β-Si3N4(0001) with 6.0 NH2 and 6.0 NH per nm², band of the Si-N stretch of NH2 bonded to Si (mixed with the motion of the slab's own bonds; 3 modes per cell) at the reacting site after the step N-H* + MoF6 → N-MoF5* + HF, 1.5 nm² cell / rev-vdW-DF2 (remark: such values missed their lab check in r2SCAN+rVV10; the product may have lower forms) / harmonic wavenumber (intensity-weighted mean) 833 cm-1
amorphous In-Ga-Zn oxide (In:Ga:Zn = 2:2:1), O atom (bonded to 1 In and 2 Ga at 1.85 to 2.11 Å), defect-free, quenched sample 4 / LAK on r2SCAN geometries (remark: such values missed their lab check; a learned potential made the glass) / quadrupole coupling C_Q of ¹⁷O 3.09 MHz
H/Si(100), coverage 6.8 H nm⁻², adsorbed on the clean p(2×2) buckled-dimer reconstruction, reaction H(g) → H(surface), 1.18 nm² supercell / HSE06//r2SCAN+rVV10 (remark: r2SCAN+rVV10 missed its lab check on metals) / mean reaction energy (from zero up to this coverage) -3.35 eV
nitrogen replacing one molybdenum atom 0.1 Å below the tetragonal MoSi2(110) surface terminated by molybdenum and silicon, N moves off-site on relaxation / RPBE on rescaled rev-vdW-DF2 geometries (remark: the same calculation in rev-vdW-DF2 missed its lab check on pure metals; metastable, as the impurity lies over 1 eV lower away from the site) / substitution energy (N taken from gaseous NH3 minus 3/2 H2, Mo returned to solid Mo) 2.60 eV / segregation energy (from the like site 4.6 Å deep, negative if this site is favored) -2.81 eV
two H at a single O vacancy site in amorphous In Ga Zn oxide with In, Ga and Zn in the atomic ratio 2:3:1, Fermi level at E_c, μ referenced to ½E[O2] and ½E[H2] / HSE (remark: a learned potential made the glass; not checked against measurements) / standard deviation over sites of the formation energy (charge +2) 0.53 eV / standard deviation over sites of the formation energy (charge 0) 0.41 eV
tetragonal P42/nmc HfO2 with Sc substituting 6.25% of the cation sites and charge-compensating vacancies on 1.56% of the O sites, epitaxial constraint: polar phase (001), biaxial strain -1%, orientation of lowest energy for this phase, 1 SQS, Hf30Sc2O63 / r2SCAN+rVV10 / density 10.291 g/cm³ / effective polar phonon frequency 178 cm-1
C (Fd-3m), interstitial Mg, charge +2, no free-carrier scattering, 1e20 defects/cm³ / HSE06 (partly with r2SCAN force constants) + T-matrix and Boltzmann transport (remark: the same calculation in r2SCAN missed its lab check on dopants that give free carriers; from a small supercell, whose images affect the defect strongly) / mean phonon-defect scattering rate from the force-constant change alone (4 THz) 0.73 ns⁻¹ / mean phonon-defect scattering rate from the force-constant change alone (6 THz) 4.2 ns⁻¹ / mean phonon-defect scattering rate from the force-constant change alone (8 THz) 16 ns⁻¹ / mean phonon-defect scattering rate from the force-constant change alone (12 THz) 96 ns⁻¹ / mean phonon-defect scattering rate from the force-constant change alone (16 THz) 160 ns⁻¹ / mean phonon-defect scattering rate from the force-constant change alone (24 THz) 270 ns⁻¹
Re on Rh(100) in pseudomorphic registry, 2 ML thick / r2SCAN+rVV10 / work function 4.88 eV / shortest distance from the first layer to substrate Rh 2.68 Å / Bader charge per atom of the first layer 0.30 e / magnitude of the top layer's Hirshfeld spin moment per atom 0.00 μB / top layer's d-band centre relative to the Fermi level -0.88 eV
a-InGaZnO4 at a low density of 4.75 g/cm³, In atom (neighbours O at 2.04, 2.09, 2.13, 2.19 and 2.22 Å; nearest metal Ga at 2.95 Å; 4.76 Å from the defect) at an O vacancy (charge +1; the missing O was bonded to 3 In; nearest metals In at 2.2 Å, In at 2.3 Å, In at 3.0 Å, Zn at 3.2 Å and In at 3.7 Å) / HSE06 on r2SCAN geometries (remark: not checked against measurements; a learned potential made the glass; this method's Ga and In couplings were 30 to 70% too small in two measured radicals; the isotropic part lacks core polarization; this form is never the stable one in HSE06) / isotropic ¹¹⁵In hyperfine coupling 196 MHz / principal ¹¹⁵In hyperfine value (smallest in size) 193 MHz / principal ¹¹⁵In hyperfine value (middle in size) 193 MHz / principal ¹¹⁵In hyperfine value (largest in size) 201 MHz
the gas-phase dissociation ReF3 → ReF2 + F / r2SCAN-D4//ωB97X-D3(BJ) (remark: not checked against measurements) / bond dissociation energy at 0 K 4.90 eV
monoclinic HfO2 (P21/c), carbon interstitial, spin state with total moment 0 μB for defect charge +4 and 1 μB for defect charge +3, metastable form of the defect at charge +4 / HSE (remark: one charge is never the lowest (negative U)) / transition level above valence band (+4/+3) 2.53 eV / transition level below conduction band (+4/+3) 3.19 eV
SiBr2CH3 on the Si-terminated (110) surface of Mo3Si / RPBE//rev-vdW-DF2 (remark: the same calculation in rev-vdW-DF2 missed its lab check) / formation energy (against CH4(g), SiH4(g), HBr(g) and H2(g)) -1.63 eV